crystal	symmetry	system	theory	remark	maximum zone-center phonon frequency (no LO-TO splitting) [cm⁻¹]
BiAgOSe	P4/nmm, tetragonal	+3% equibiaxial strain in (110)	DFT (PBEsol)	without LO-TO splitting	411